| formula | space group | theory | magnetic moment [Bohr magnetons per atom] |
|---|---|---|---|
| Nb4WSi3 | I4/mcm | r2SCAN | 0.00 |